DFT results

[harmonic transition-state theory on RPBE//rev-vdW-DF2] dissociation of adsorbed Ti(CH₃)Cl₃ into adsorbed Ti(CH₃)Cl₂ and Cl on the Si/Ti-terminated Ti₅Si₃(0001) surface (remark: the program warned about an electronic state; it probably has a faster way to split): log10 of the forward rate constant in s⁻¹ at 200 °C = 11.1, log10 of the forward rate constant in s⁻¹ at 300 °C = 11.3, log10 of the forward rate constant in s⁻¹ at 400 °C = 11.6, log10 k_b (s⁻¹ per site, unit coverages) at 300 °C = -3.3, base-10 logarithm of the reactive sticking coefficient at 300 °C = 0.0
[HSE06 on r²SCAN geometries] GaN (gallium nitride) (space group P6₃mc), ordered alloy with scandium at a site fraction x = 1/4 on the gallium sublattice, B4 (wurtzite) lattice, electrically neutral P3m1 cell of Ga₃ScN₄, layered ordering with all-Sc (0001) planes, [1̄21̄0] shear deformation on (101̄0), all other stresses held at zero (remark: not checked against measurements; a metastable form, as the cell has a lower one with no load; earlier instabilities weren't tested): theoretical shear strength estimated at the r2SCAN peak-stress strain = 14.1 GPa
[GGA-PBEsol] GaSb (gallium antimonide), nitrogen on the antimony site, uncharged: shortest N–Ga distance around N (×4) = 2.10 Å
[r²SCAN on r²SCAN+rVV10 geometries] dimerized (100) surface of Si₀.₅Ge₀.₅ with (2×1) periodicity and one hydrogen atom adsorbed on each dimer atom, B atom (in BCl2; bonded to 2 Cl, and to Si of the surface) of the adsorbed product of the step Si-H* + BCl3 → Si-BCl2* + HCl, surface coverage 0.82 nm⁻² (remark: one random arrangement of the alloy; the product may have lower forms): ground-state Bader charge of B = 0.81 e
[RPBE//rev-vdW-DF2] SiH₃SiHSiH₃_ad on the Si termination of tetragonal MoSi₂(112) already bearing F adatoms at an areal density of 14.5 nm⁻², 1.24 nm² of surface per periodic cell (remark: the same calculation in rev-vdW-DF2 missed its lab check on clean surfaces; the surface itself rearranges; the layer rearranges into a higher form than its reference, and a lower one may exist; the layer has a lower arrangement that the search missed; may include a further rebuilding of the surface): formation energy relative to SiH₄(g) and H₂(g) = 1.93 eV, ΔΔE_ads vs. clean surface (positive = weaker binding) = 2.20 eV
[HSE06 on r²SCAN geometries] amorphous In-Ga-O with In:Ga = 1:5, Ga atom (bonded to 4 O; 2.66 Å from the defect) at an O vacancy holding two H (charge +2; as one H on metal and a hydroxyl; the missing O was bonded to 1 In and 2 Ga; nearest metals Ga at 1.8 Å, Ga at 1.9 Å, In at 2.3 Å, Ga at 3.1 Å and Ga at 3.3 Å) (remark: such values missed their lab check; a learned potential made the glass; the sign means little, as η is near 1): ⁷¹Ga quadrupole coupling constant (C_Q) = 12.8 MHz
[rev-vdW-DF2] bare Ta(110) substrate, ordered monolayer of the thiol C18H38S (R-SH → RS* + ½ H2, R = octadecyl), 3.72 molecules/nm², 2 per cell: number of tail bonds in the gauche conformation = 0 per cell, ⟨N_bonds⟩ (molecule–surface) = 4 per molecule, average S–Ta bond length (molecule–surface) = 2.59 Å
[rev-vdW-DF2 + harmonic transition-state theory] oxygen in-diffusion at the Si/Ti-terminated C54-TiSi₂(131) surface, with a < b < c, O at 1.4 atoms/nm², initial state the most stable surface site, final state the most stable site at most 2.15 Å beneath the surface (remark: not checked against measurements): base-10 logarithm of the rate constant in s⁻¹ at 200 °C = -10.3, base-10 logarithm of the rate constant in s⁻¹ at 300 °C = -6.2, base-10 logarithm of the rate constant in s⁻¹ at 400 °C = -3.4
[r²SCAN] TiN(001)/m-HfO₂(010)/TiN(001) stack, added F atom (bonded to 5 Ti at 2.27 to 2.34 Å; in the electrode's outer plane) at F on N's site (in the electrode's outer plane) in a stack (remark: one small model of the interface; the stack has a lower, rebuilt form): ground-state Bader charge of F = -0.87 e
[PBEsol on r²SCAN geometries] WSi₂ (tungsten disilicide) (space group I4/mmm), interstitial iron (Feᵢ) diffusion (remark: not checked against measurements; may not be converged with the cell's size; a lower path may be missing): highest saddle-point energy along the Fe diffusion path relative to bulk Fe = 6.19 eV
[PBEsol ΔSCF on r²SCAN+rVV10 geometries] bare monoclinic HfO2(-111), F atom (bonded to Cl, and to Hf of the surface; F-Cl 1.93 Å, F-surface Hf 2.20 Å) of intact adsorbed ClF3, coverage 0.76 per nm² (remark: its lab check passed, but had no case like this; at best metastable, as a reacted form is lower; less sure, as electrons probably drifted into a level that the hole pulls down): F 1s core-level binding energy (CLBE, from the surface's pre-adsorption vacuum level, aligned to one measured peak) = 689.99 eV
[ωB97M-V/SMD//B3LYP-D4] H₃PO₄-induced Si–C bond scission in Si(OH)F₂–CH₃ (low-k OSG cluster model) in water, associative pathway, 3 additional explicit waters, etchant concentration 1 mol/L (remark: this method missed its lab check): G(reactant complex) − G(separated reactants) at 25 °C = 21.4 kJ mol⁻¹, free energy of the Si–O bond-forming transition state TS1 relative to the isolated reactants at 25 °C = 44.8 kJ mol⁻¹, free energy of the adduct intermediate relative to the isolated reactants at 25 °C = 40.7 kJ mol⁻¹, second transition-state free energy at 25 °C for silicon–carbon bond cleavage with 2 hydrogen transfers, referenced to infinitely separated reactants = 166.0 kJ mol⁻¹, Gibbs free energy change from the separated reactants to the product complex at 25 °C = -48.0 kJ mol⁻¹